HSE06 with spin-orbit coupling where it matters, averaged at 300 K predicts that BaZn(BO3)F (P-6, No. 174) (carriers: both) has a mean hole mass in HSE06 of 2.46 mₑ.

HSE06 with spin-orbit coupling where it matters, averaged at 300 K predicts that Cd3PI2Cl (Pm, No. 6) (carriers: both) has a mean hole mass in HSE06 of 0.69 mₑ.